Q: What does LAK on r2SCAN geometries give for an O atom (bonded to 2 In, 1 Ga and 1 Zn; 3.20 Å from the defect) at an O vacancy holding one H (charge -1; as H on metal; the missing O was bonded to 2 In and 1 Ga; nearest metals Ga at 1.6 Å, In at 1.9 Å, In at 2.3 Å, In at 3.2 Å and Zn at 3.3 Å) in In-Ga-Zn oxide (amorphous, 1:2:1 metal atomic ratio) (remark: such values missed their lab check; a learned potential made the glass; metals trap two of the electrons, and in HSE06 such forms are almost never as stable as charge +1)?
A: The NQCC C_Q for ¹⁷O is 3.18 MHz.

Task: estimate the ωB97M-V with measured sublimation enthalpies result for the reaction Ir(acac)3(g) + 9/2 N2H4(g) → Ir(s) + 9 HCN(g) + 6 CO(g) + 15 H2(g) (acac: acetylacetonate) (remark: this method missed its lab check).
Answer: ΔHr at 298 K 13.67 eV